Crystal, Space group, Method, Lowest ω_opt(Γ) (< 0 if imaginary) [1/cm]
MoCu₃, Pmmn, r²SCAN, 96.90